Calculated properties

| Compound | Space group | Case | Method | Volume [Å³/atom] |
|---|---|---|---|---|
| V4N3 | I4/mmm, No. 139 | - | DFT-PBEsol | 9.2 |
| GaSrP | P4/nmm, No. 129 | - | MACE-MPA-0 (machine-learned potential) | 27.3 |
| Y3Si2 | R-3m | - | rVV10 | 28.5 |
| MoTa4 | I4/m, No. 87 | - | PET-OMAD-S (machine-learned potential) | 17.2 |
| AgLuYO2 | I4mm, No. 107 | - | MACE-MPA-0 (machine-learned potential) | 18.1 |
| CdMgTe2 | R3m, No. 160 | -3% uniaxial strain along [0001] | DFT-HSE06 | 34.0 |
| Ag4Ta3Sc | I4mm, No. 107 | - | DFT-r2SCAN | 17.9 |
| CsNa2Sb | R-3m | - | PET-MAD-S 1.6 (machine-learned potential) | 37.3 |